Computed values

α-quartz SiO2 (P3221), interstitial Au, net spin 1 μB at charge +2 and 0 μB at charge +1 | HISS (remark: such values missed their lab check) | PL band width W(0 K) for electron capture by the +2 state: 0.61 eV